Simulation summary

the Wannier-Mott model (on r²SCAN's masses and permittivity) run on Mg2CdTe3 (Cc, no. 9) (remark: by the Wannier-Mott model) finished: S1 exciton binding energy on the G₀W₀ band structure = 0.052 eV